| Crystal | Symmetry | Theory | Remark | Ratio of bulk modulus to shear modulus | Longitudinal sound velocity vL [km s⁻¹] | Transverse wave speed cT [km s⁻¹] | Average speed of sound [km s⁻¹] | Debye temperature (ΘD) [K] | Minimum lattice thermal conductivity [W/m·K] |
|---|---|---|---|---|---|---|---|---|---|
| intermetallic Sc3HfCu4 | R-3m, No. 166 | r²SCAN | metallic, and in good metals electrons carry most of the heat | 2.29 | 4.91 | 2.58 | 2.88 | 335 | 0.85 |
| Ca2LaCu2Zn2Si4 | Immm, No. 71 | r²SCAN | metallic, and in good metals electrons carry most of the heat | 1.55 | 5.70 | 3.35 | 3.72 | 413 | 0.96 |